Simulation summary

Calculations on Y-substituted wurtzite Al0.75Sc0.25N (8.33% cation-site substitution) (biaxially strained (+2%) (0001) film, single Al32Sc12Y4N48 SQS, coherent polarization reversal through the layered hexagonal phase) with HSE06 on r²SCAN+rVV10 geometries (remark: not checked against measurements) yield a switching barrier of 156.9 meV per formula unit.
Calculations on wurtzite AlN with Sr on 4.17% of the cation sites and Si on 4.17% of the cation sites (stress-free, one quasi-random Al44Sr2Si2N48 cell) with r²SCAN+rVV10 yield an effective coordination number of N of 3.8 and a mean bond length of N of 1.888 Å.
With HISS, we obtain for oxygen vacancy with incorporated nitrogen near the interface between amorphous HfO2 and the amorphous InGa3Zn2O8 beneath it (d_int = 0.1 Å (in a-HfO2, from interface #2)) (remark: one site in one model; a metastable level in HSE06; the glass itself may hold the carrier; includes a wider rearrangement of the stack; the same calculation in HSE06 missed its lab check) a transition level above valence band of amorphous InGa3Zn2O8 (+1/0) of 3.70 eV.
With ωB97X-D3(BJ), we obtain for gaseous Si(OH)(OEt)3 (name: triethoxy(hydroxy)silane) a Hirshfeld charge on the Si atom of 0.55 e, a Hirshfeld charge on the hydroxo ligand of -0.14 e and a Hirshfeld charge on each ethoxo ligand of -0.13 e.
Calculations on gaseous MoCl(PMe3) (name: chloro(trimethylphosphine)molybdenum) with CCSD(T)//ωB97X-D3(BJ) (remark: not checked against measurements; spin-contaminated) yield a vertical electron affinity of 0.40 eV.
With transition-state theory on rev-vdW-DF2//r²SCAN+rVV10, we obtain for TiBr4 adsorbed on a-Si3N4 slab terminated by NH2 (4.3 nm⁻²) and NH (4.3 nm⁻²) (1.16 nm² slab cell, gas phase at 10 Pa) (remark: not checked against measurements; includes a surface proton's move; one patch of a glass that a learned potential made; the slab has a lower form) a log10 of the equilibrium fractional coverage by the intact molecule, ignoring reactions (250 °C) of -0.3.
Calculations on Y-Nb co-doped m-HfO2 (P21/c), 6.25 cat% Y and 6.25 cat% Nb (0 GPa, Hf28Y2Nb2O64 quasirandom supercell, single configuration) with HSE06 on r²SCAN+rVV10 geometries (remark: not checked against measurements) yield an energy relative to the polar Pca21 phase of -61.0 meV per formula unit.
Calculations on the gas-phase ion-pair formation e⁻ + CoEt(CO)3 → CoEt(CO)2⁻ (rearranged) + CO⁺ + e⁻ with ωB97M-V//ωB97X-D3(BJ) (remark: not checked against measurements; the double hybrid and the other functionals disagree; spin-contaminated) yield a thermochemical threshold energy at 0 K of 14.24 eV.
With transition-state theory on ωB97M-V//r²SCAN+rVV10, we obtain for MoO2Cl2 adsorbed on a full inhibitor layer of trimethoxy(propyl)silane (bound by Si(nPr)(OMe)3 + H* → SiC5H13O2* + CH4O; 2.0 per nm²), less one molecule per cell, on amorphous TiO2 with 4.1×10¹⁴ OH/cm² (1.46 nm² slab cell, gas phase at 10 Pa) (remark: not checked against measurements; one patch of a glass that a learned potential made; with estimated vibrations) a log10 of the equilibrium fractional coverage by the intact molecule, ignoring reactions (400 °C) of -3.7.
With ωB97M-V/SMD//B3LYP-D4, we obtain for the aqueous cleavage of the Si-N bond of Si(NH2)2F-NHSiH3 (a cluster model of silicon nitride) by NH2OH (by its O) (extra explicit waters: 3, etchant: 1 M, mechanism: associative) (remark: this method missed its lab check) an electronic energy of the reactant complex relative to the separated reactants of -39.2 kJ/mol, an electronic energy of the first transition state relative to the separated reactants (Si-O forms) of -22.3 kJ/mol, an electronic energy of the first intermediate relative to the separated reactants (adduct) of -42.5 kJ/mol, an electronic energy of the second transition state relative to the separated reactants (H transfer) of -30.9 kJ/mol, an electronic energy of the second intermediate relative to the separated reactants (adduct) of -38.5 kJ/mol and an electronic energy of the third transition state relative to the separated reactants (H transfer) of -36.4 kJ/mol.
With transition-state theory on optB88-vdW//r²SCAN+rVV10, we obtain for the reaction [C6H6N]* + Mo(C6H6)2 → [C6H6N]Mo(C6H6)* + C6H6 at a full inhibitor layer of aniline (bound by aniline + OH* → C6H6N* + H2O; 4.5 per nm²), less one molecule per cell, on amorphous Al2O3 with 7.2 OH per nm² (1.11 nm² cell, gas at 10 Pa) (remark: not checked against measurements; from a constrained structure, not a true saddle; one patch of a glass that a learned potential made; the slab has a lower form; the true top may be higher; with estimated vibrations) a Arrhenius activation energy of the reaction from the adsorbed state (250 °C) of 2.35 eV and a log10 of the rate constant of the reaction from the adsorbed state in s⁻¹ (250 °C) of -9.1.
Calculations on the fragmentation of adsorbed CH2NH2 into CH2 and NH2 adspecies on Si-terminated t-MoSi2(112) with r²SCAN+rVV10//rev-vdW-DF2 (remark: the same calculation in rev-vdW-DF2 missed its lab check) yield an activation barrier from the adsorbed reactant of 1.05 eV.
Calculations on an isolated system of one neutral magnesium atom and one neutral palladium atom (lowest electronic state found, head-on collision, vs. center-of-mass energy) with scalar-relativistic CCSD(T) (remark: not checked against measurements) yield a distance of closest approach (at 3000 eV) of 0.3407 Å.
Calculations on a rutile cell of 12 TiO2 formula units with 2 Ti replaced with Al and 1 O atom removed (one special quasirandom structure, relaxed to zero stress, P1, a ≤ b in the ideal rutile setting) with PBEsol on r²SCAN+rVV10 geometries (remark: not checked against measurements) yield a mean Born effective charge of O along a of -2.84 e, a mean Born effective charge of O along b of -2.82 e and a mean Born effective charge of O along c of -3.29 e.
Calculations on a 5-layer stack of MoS2 in AbA BcB CaC BcB CaC stacking (stacking written from the bottom layer up, anion sites capitalized) with LDA (remark: not checked against measurements) yield a spacing between the facing atomic planes of layers 1 and 2 (from the bottom) of 2.889 Å, a spacing between the facing atomic planes of layers 2 and 3 (from the bottom) of 2.898 Å, a spacing between the facing atomic planes of layers 3 and 4 (from the bottom) of 2.900 Å and a spacing between the facing atomic planes of layers 4 and 5 (from the bottom) of 2.891 Å.
With optB88-vdW//rev-vdW-DF2, we obtain for the surface step cyclo[CH(SiCl)CHCHCHCH]* → (Cp)* + SiCl* on the Ru/Si-terminated CsCl-type RuSi(110) surface (remark: the same calculation in rev-vdW-DF2 missed its lab check) an activation barrier from the adsorbed reactant of 0.78 eV.
Calculations on the gas-phase dissociation P(NMe2)2 → P(NMe2) + NMe2 with CCSD(T)//ωB97X-D3(BJ) (remark: not checked against measurements; spin-contaminated) yield a bond dissociation energy at 0 K of 2.76 eV.
With PBEsol (partly with r²SCAN force constants) + T-matrix and Boltzmann transport, we obtain for a substitutional scandium impurity in diamond (C) (-1 charge state, excluding phonon scattering by free carriers) (remark: the same calculation in r2SCAN missed its lab check on dopants that give free carriers; may not be converged in the phonon mesh; from a small supercell, whose images affect the defect strongly) a threshold defect concentration (lowering the lattice thermal conductivity at 300 K by 10%) of 1.5e+18 cm⁻³ and a threshold defect concentration (lowering the lattice thermal conductivity at 300 K by 50%) of 1.8e+19 cm⁻³.
Calculations on the gas-phase reaction HfCl4 + HF → HfFCl3 + HCl with ωB97M(2)//PBE0-D3(BJ) (remark: not checked against measurements; the reactants first form a complex; the barrier from the reactants' complex may be much higher) yield an activation enthalpy at 298 K (one step, from separated reactants) of 3.7 kJ/mol.
With rev-vdW-DF2, we obtain for HCOO on Mo(111) a shortest bond from adsorbate O to surface Mo of 2.14 Å, a longest O-C bond length within the adsorbate of 1.29 Å and a C-H bond length within the adsorbate of 1.10 Å.
With r²SCAN, we obtain for an O atom (bonded to 4 In; 3.56 Å from the defect) at an O vacancy (charge +2; the missing O was bonded to 3 In and 1 Zn; nearest metals In at 2.3 Å, In at 2.4 Å, In at 2.4 Å, Zn at 2.7 Å and Ga at 3.6 Å) in amorphous In-Ga-Zn oxide (In:Ga:Zn = 4:1:1) (remark: such values missed their lab check; a learned potential made the glass; includes a lasting rearrangement of the glass) a quadrupole coupling C_Q of ¹⁷O of -0.76 MHz and a field-gradient asymmetry η of 0.53.
Calculations on the SiH3SiHSiH3/TiSi(210) adsorption system (Si-terminated surface, crystal axes chosen so that b < c < a) with optB88-vdW//rev-vdW-DF2 (remark: the same calculation in rev-vdW-DF2 missed its lab check) yield a formation energy (against SiH4(g) and H2(g)) of -1.88 eV.
With DD-r²SCAN, we obtain for Pb on Hf's site in monoclinic HfO2 (P21/c) (net spin 0 μB at charge 0 and 1 μB at charge -1) (remark: one charge is never the lowest (negative U); such values missed their lab check) a vertical emission energy if radiative (electron capture at charge 0) of 1.52 eV and a vertical photoionization energy (electron release from charge -1) of 3.98 eV.
Calculations on a C atom (in C2H6Al; bonded to 3 H and Al; one of 2 alike) of the adsorbed product of the step O-H* + AlMe3 → O-AlMe2* + CH4 on a-InGaZnO4 with OH coverage of 6.9 nm⁻² (at a coverage of 0.86/nm²) with PBEsol ΔSCF on r²SCAN+rVV10 geometries (remark: not checked against measurements; one small patch, and a learned potential made the glass; the surface is metastable, as it has a lower form; the product may have lower forms) yield a core-level C 1s binding-energy shift (relative to C bonded to 3 H and Al in gaseous AlMe3) of -1.67 eV.
With CCSD(T)//ωB97X-D3(BJ), we obtain for the gas-phase dissociative ionization e⁻ + GeOI → GeO⁺ + I + 2 e⁻ (remark: not checked against measurements) a thermochemical threshold energy at 0 K of 11.25 eV.
Calculations on titanium incorporated on the zirconium sublattice in monoclinic ZrO2 (charge -2, spin 1, about C1 symmetry, nucleus: Ti with 7 O at 2.15 to 2.35 Å, part of the defect and with the most spin) with DD-PBE0 on HSE06 geometries yield a net spin on the atom (in its Voronoi cell) of 1.550 electrons.
Calculations on substitutional Si on Al sites at the Σ3 (111)[1-10] STGB in CsCl-structured RuAl (solute coverage of 1.62 nm⁻²) with GGA-PBEsol (remark: not checked against measurements; the solute's site lies off the boundary plane) yield a segregation energy from the same sort of site in bulk RuAl (negative if bound) (most stable site) of 0.09 eV.
With HSE06, we obtain for H interstitial in an amorphous In-Zn mixed oxide (In:Zn = 2:1 by moles of metal) (168-atom supercell, sample 7, E_F at the CBM, referenced to ½H2) (remark: a learned potential made the glass; not checked against measurements) a formation energy at the most stable site (charge +1) of -1.38 eV and a formation energy at the most stable site (charge -1, counting only the hydride at -1) of 0.91 eV.
Calculations on the complex formed between WCl6 and SiCl3 prior to the gas-phase abstraction yielding WCl5 and SiCl4 (S = 1/2) with ωB97M-V//ωB97X-D3(BJ) (remark: not checked against measurements; strong spin-orbit coupling is left out) yield an enthalpy at 298 K relative to the separated reactants of -11.5 kJ/mol.
With LAK ΔSCF on r²SCAN geometries, we obtain for an O atom (of a hydroxyl; neighbours Zn at 1.89 Å (which has 4 O), Zn at 1.94 Å (4 O), In at 2.29 Å (6 O); H at 1.002 Å; 1.0 Å from the defect) at interstitial H (charge -1; as a hydroxyl; nearest metals Zn at 2.6 Å, Zn at 2.6 Å, Ga at 2.6 Å, Ga at 2.6 Å and In at 2.9 Å) in amorphous oxide with a metal composition of In:Ga:Zn = 1:1:2 (remark: a learned potential made the glass; metals trap two of the electrons, and in HSE06 such forms are almost never as stable as charge +1; includes a lasting rearrangement of the glass; without the cell's charged background, about 0.2 eV higher per unit of positive charge) a core-level O 1s binding-energy shift (relative to its element's mean in the defect-free film) of 1.25 eV.
With rev-vdW-DF2, we obtain for CH2NH on Si-terminated TaSi2(10-12) (remark: this method missed its lab check on binding energies; the surface itself rearranges) a harmonic free energy of adsorption at 10 Pa (200 °C) of -0.67 eV, a harmonic free energy of adsorption at 10 Pa (300 °C) of -0.39 eV and a harmonic free energy of adsorption at 10 Pa (400 °C) of -0.12 eV.
Calculations on Nb2AlC MAX phase (P63/mmc) with r²SCAN+SOC (remark: not checked against measurements) yield an electron-phonon coupling constant λ of 0.354, a transport electron-phonon coupling constant λ_tr (along a) of 0.374, a transport electron-phonon coupling constant λ_tr (along c) of 0.347 and a logarithmic average phonon energy ω_log of 26.6 meV.